First-principles data

According to r2SCAN, CaAg₂GeS₄ in I4̄2m, tetragonal (uniaxial strain ∥ [001]: -1.5%) has a theoretical direct gap Eg,dir of 0.974 eV.